formula  symmetry  system  functional  remark  result
ordered Cd0.5Zn0.5Se  #160  +4.5% biaxial strain in (0001), no Poisson relaxation  PW91  -  E_strain 35.80 meV/atom; average of the two in-plane principal stresses (tension taken as positive) 4.290 GPa
AgLaO2  #166  -  SevenNet-l3i5 (machine-learned potential)  -  cell volume per atom 19.8 Å³ per atom
ordered Mg0.75Zn0.25O  #166  under an applied pressure of 6 GPa  GGA-PBEsol  -  calculated E_gap 3.50 eV
Ir2PtNiSi4  Pm  -  PET-OMat-S (machine-learned potential)  without LO-TO splitting  highest phonon wavenumber at q = 0 (without LO–TO splitting) 443 1/cm
O6Pb2SnZr  #38  -3% biaxial strain in (100), no Poisson relaxation  GGA-PBEsol  -  calculated E_gap 2.68 eV
Hg4Sb  #166  under an applied pressure of 4.5 GPa  GGA-PBEsol  -  lattice parameter along the a axis 3.258 Å; volumetric mass density 13.71 g cm⁻³; mean distance to the closest neighbouring atom 3.047 Å; largest Sb–ligand distance in the first coordination shell 3.258 Å; relative volume variation -7.280 %
AgNi  #166  under an applied pressure of 1.5 GPa  PW91  -  magnetic moment per atom 0.13 μB/atom
NbIrCo2  P4/mmm  -  DFT-LDA  -  E_form -0.40 eV/atom
Na2La2Mn3O10  I4/mmm  -  PBE+U  -  E_form -2.47 eV/atom
BiLi2NbO6  #146  +2% biaxial strain in (10-10), no Poisson relaxation  GGA-PBE  doubtful  hole effective mass mh* harmonically averaged over directions 3.109 m₀
NaRu3Si2  #191  -  PET-OMat-S (machine-learned potential)  -  incompressibility 149 GPa
As2Bi2Nb3Ta  #25  +3% uniaxial deformation along [001]  DFT-LDA  -  E_strain 6.605 meV/atom; longitudinal stress in uniaxial tension (+) or compression (−) 3.494 GPa
ordered AlSe0.75S0.25  #156  -  GW (G0W0 from PBE)  -  calculated E_gap 2.13 eV
ordered Si0.5Ge0.5  #156  +0.75% uniaxial deformation along [0001]  PW91  -  cell volume per atom 22.2 Å³ per atom
Cd3S2Se  #44  -  Stillinger-Weber (force field)  -  cell volume per atom 25.8 Å³ per atom
HfSSe  #164  -  PBE+D3(BJ)  -  cell volume per atom 22.8 Å³ per atom
PbSi  #119  at the lattice parameters of SiSn  r2SCAN meta-GGA  -  mean density of states in a window of roughly ±0.2 eV centred on EF 0.380 states/eV per atom; mean magnitude of the group velocity on the Fermi surface 13.40 10⁵ m/s
AsClGa2  #31  (001) biaxial strain, ε = +1%  GGA-PBEsol  -  hole effective mass mh* harmonically averaged over directions 0.497 m₀; E_strain 0.482 meV/atom; average of the two in-plane principal stresses (tension taken as positive) 0.378 GPa
Li2Ni3NbO8  P63mc  -4.5% biaxial strain in the (0001) plane, other dimensions held  GGA-PBE  -  mean distance to the closest neighbouring atom 1.834 Å; shortest center-to-vertex distance in the Ni coordination polyhedron 1.843 Å; largest Ni–ligand distance in the first coordination shell 1.980 Å
Al3Cu2O8Sc  #166  -  GGA-PBEsol  -  cell volume per atom 10.0 Å³ per atom
C4TaTiV2  #13  (100) biaxial strain, ε = -0.75%  PET-OMAD-S (machine-learned potential)  -  cell volume per atom 9.5 Å³ per atom
C2SiTi  #160  -  MACE-MPA-0 (machine-learned potential)  -  incompressibility 158 GPa
Mo2NbS8W  #44  (010) biaxial strain, ε = +1%  GFN1-xTB (tight binding)  doubtful: it relaxed to a cell whose proportions differ from the given one's by over 8%  mean density of states in a window of roughly ±0.4 eV centred on EF 0.302 states/eV per atom; E_strain 2.158 meV/atom; average of the two in-plane principal stresses (tension taken as positive) 1.749 GPa
Li3Se2TaTe2  #216  -  MACE-MPA-0 (machine-learned potential)  -  Voigt–Reuss–Hill shear modulus 6.87 GPa; isotropic Young's modulus in the Voigt–Reuss–Hill (VRH) scheme 17.83 GPa; maximum phonon frequency at Γ (simulation cell) 374.0 1/cm; relative energy E_rel (reference: Cmm2 ordering) 1.354 meV/atom
Ge2Si2TaV  #8  -  rSCAN  -  total density of states (TDOS) at EF 0.318 states/eV per atom
BrLaS4Sc2  #123  -  GGA-PBE  -  cell volume per atom 29.7 Å³ per atom
CrMn2Te3  #12  -  r2SCAN meta-GGA  -  magnetic moment per atom 0.16 μB/atom
AlNbO4  #65  -  GGA-PBE  without LO-TO splitting  highest phonon wavenumber at q = 0 (without LO–TO splitting) 799 1/cm
BiIn4Sb3  #8  -  PET-OMat-S (machine-learned potential)  -  cell volume per atom 37.4 Å³ per atom
AuAlSe2  P-3m1  -  r2SCAN meta-GGA  -  volumetric mass density 7.868 g cm⁻³; mean distance to the closest neighbouring atom 2.659 Å; lattice parameter along the a axis 3.711 Å; lattice parameter c 6.759 Å; avg. NN distance at the Se site (6 neighbors) 2.735 Å
AlCr4CuS8  #216  (001) biaxial strain, ε = -0.75%  PBE0  -  calculated E_gap 2.20 eV
BiMnRb  #129  -  HSE06 hybrid DFT  -  calculated E_gap 1.03 eV